Computed values

[SOGGA] AgNCO (#8) (remark: doubtful: it includes the strain energy of another functional's geometry): energy per atom referenced to the Cmcm atomic arrangement = 25.55 meV atom⁻¹